DFT results

HSE06 gives near-interface V_O, a-Al₂O₃ on bixbyite In₂O₃(001) (0.1 Å into the bixbyite In2O3 from interface 2, at a site bonded to 1 Al + 2 In) (remark: one site in one model; one charge is only metastable; this method missed its lab check) a position of the +2/+1 defect level above the bixbyite In₂O₃ valence band maximum of 3.05 eV, a transition level below conduction band of bixbyite In2O3 (+2/+1) of -0.44 eV, a thermodynamic charge-state transition energy (+2/+1) measured from the valence band top of amorphous Al₂O₃ of 2.58 eV, an E_C − E_t (+2/+1, a-Al₂O₃) of 2.86 eV, a position of the +2/0 defect level above the bixbyite In₂O₃ valence band maximum of 2.78 eV and a transition level below conduction band of bixbyite In2O3 (+2/0) of -0.18 eV.

harmonic transition-state theory on rev-vdW-DF2 gives the fragmentation CH₂NH(a) → CH₂(a) + NH(a) on (210)-oriented HfSi with silicon termination (axis convention b < c < a) (remark: this method missed its lab check on barriers) a lg(k_fwd/s⁻¹) at 200 °C of 1.5, a lg(k_fwd/s⁻¹) at 300 °C of 3.7, a lg(k_fwd/s⁻¹) at 400 °C of 5.2, a lg(k_rev/s⁻¹) at 300 °C, site-normalised, unit coverages of -7.1 and a log10 of the reaction probability per incident gas molecule at 300 °C of 0.0.

ωB97M-V//ωB97X-D3(BJ) predicts that gaseous YCl2(OtBu) (name: (tert-butoxo)dichloroyttrium) has an E(cation//cation) − E(cation//neutral) of -0.78 eV and an anion relaxation energy (E_relaxed − E_neutral geometry) of -0.14 eV.

HSE06 gives a C atom (bonded to 1 O at 1.42 Å and 2 C at 1.53 to 1.56 Å; 0.4 Å from the defect's centre; 0.8 Å into the 4H-SiC from the interface) at a Si vacancy (charge +1; spin moment 1 μB; 0.7 Å into the 4H-SiC from the interface) in a stack of heterostructure of SiO₂ on 4H-SiC with (112̄0) substrate orientation (remark: one small model of the interface; includes a wider rearrangement of the stack; atoms move off their sites) a ground-state IAO charge of C of 0.17 e.

r²SCAN predicts that a Ga atom (bonded to 5 O; 3.65 Å from the defect) at an O vacancy holding two H (charge +2; as one H on metal and a hydroxyl; the missing O was bonded to 1 In, 2 Ga and 1 Zn; nearest metals Ga at 1.8 Å, Ga at 2.3 Å, In at 2.4 Å, Zn at 2.8 Å and Ga at 3.4 Å) in a-InGaZnO (In:Ga:Zn = 2:3:1) (remark: not checked against measurements; a learned potential made the glass; without the cell's charged background, about 0.2 eV higher per unit of positive charge; with the core hole its sign may differ) has a Ga 1s BE shift (initial state only) vs. mean Ga BE of the defect-free film of -0.02 eV and a Ga 1s binding energy shift without final-state effects, relative to the same atom in the absence of the defect of 0.30 eV.

r2SCAN+rVV10 gives the reaction Si-H* + B(OEt)3 → Si-B(OEt)2* + EtOH (ligand exchange on a hydrogen-ended surface) on Si(100)-(2×1):H (one H per dimer atom) (1.18 nm² supercell) (remark: its k-points omit Γ, so the gap may be too wide) a computed thin-slab band gap with surface states for the starting surface of 1.69 eV, a computed thin-slab E_g at the TS including surface states of 1.66 eV and a computed post-reaction bandgap of the thin slab with surface states included and any volatile product desorbed of 1.69 eV.

PBEsol with a finer k-mesh on r2SCAN+rVV10 geometries gives a shorted capacitor of polar (Pca21) Hf0.5Zr0.5O2 (001) between O-ended RuO2(100) electrodes (8 cation planes thick, ordered alloy, rutile RuO2 strained to fit the film, abrupt single-domain model, polarization counted from cubic fluorite, with 1/2 H added for each outermost cation at its top interface, polarized toward the top interface) (remark: the same calculation in HSE06 missed its lab check; an electrode reconstructed; sensitive to spin) an E_C − E_F at the interface that the polarisation points away from of 3.11 eV, an electron injection barrier at the electrode to which the polarization points of 1.91 eV, an E_F − E_V at the interface that the polarisation points away from of 0.92 eV and a hole barrier height for polarization directed toward the interface of 2.12 eV.

harmonic transition-state theory on RPBE//rev-vdW-DF2 predicts that the dissociation of adsorbed HCl into adsorbed Cl and H on the Al-terminated Al₃Ta(110) surface precovered with 9.3 C per nm² (surface cell area 1.4 nm²) (remark: the layer has a lower arrangement that the search missed; the barrier may be far too high, as the path may not begin at the reactant's lowest pose; the surface itself rearranges; the layer rearranges into a higher form than its reference, and a lower one may exist; the search may have missed a lower arrangement of the layer; may include a further rebuilding of the surface; any barrier to entering the layer is left out) has a base-10 logarithm of the reaction probability per incident gas molecule at 300 °C, if not blocked by the layer of -6.2.

transition-state theory on r2SCAN+rVV10 with PBEsol's prefactor predicts that a single Co adatom on the Ru_0.75Mg_0.25 top layer of Ru(0001) (remark: not checked against measurements; the slab's magnetism may be an artefact; the added element's arrangement is assumed) has a hopping rate per path in the easiest direction at 25 °C of 2e-05 s⁻¹, a hopping rate per path in the easiest direction at 100 °C of 0.065 s⁻¹, a hopping rate per path in the easiest direction at 250 °C of 640 s⁻¹ and a hopping rate per path in the easiest direction at 400 °C of 100000 s⁻¹.

DD-r2SCAN + one-dimensional multiphonon theory with HSE06 coupling predicts that the (Ga_Al–Hᵢ) defect complex in α-aluminium oxide (net magnetization 0 μB (q = -1), 1 μB (q = -2)) (remark: from an extrapolated curve; such values missed their lab check badly, and real capture can be far faster) has a direct NMP electron capture cross section, 300 K, charge state -1 of 9e-17 cm².

r2SCAN+rVV10//rev-vdW-DF2 predicts that the reaction Cu(hfac)(cod)* → Cu(hfac)* + cod* on Al-terminated θ-CuAl2(001) precovered with 3.8 C2H5 per nm² (1.83 nm² cell, cod: 1,5-cyclooctadiene, hfac: hexafluoroacetylacetonate) (remark: the same calculation in rev-vdW-DF2 missed its lab check on clean surfaces' barriers; the layer rearranges into a higher form than its reference, and a lower one may exist; an adsorbed state may be short-lived; it may split as it lands; the surface itself rearranges; further bonds break past the saddle) has an intrinsic activation energy of the surface step, from the adsorbed reactant of 0.85 eV.

r²SCAN gives a Zn atom (bonded to 4 O; 3.46 Å from the defect) at an O vacancy (charge +2; the missing O was bonded to 1 Ga and 2 Zn; nearest metals Zn at 2.4 Å, Ga at 2.4 Å, Zn at 3.0 Å, Zn at 3.2 Å and Zn at 3.5 Å) in Ga-Zn-O in the amorphous phase (Ga:Zn at. ratio 1:2) (remark: such values missed their lab check; a learned potential made the glass) a ⁶⁷Zn quadrupolar coupling constant C_Q of -15.1 MHz and an EFG tensor asymmetry of 0.83.